Calculations on the band of the scissor of CH2 bonded to C and O (mixed with the antisymmetric deformation of CH3 bonded to C; one mode per cell) at the reacting site after the step O-H* + SiMe3(OEt) → O-SiMe2(OEt)* + CH4 on amorphous SiO₂ with 4.1 OH/nm² (1.5 nm² surface cell) with r²SCAN+rVV10 (remark: not checked against measurements; one small patch, and a learned potential made the glass; the product may have lower forms) yield an infrared intensity per cell for polarization perpendicular to the surface of 0.5 km/mol.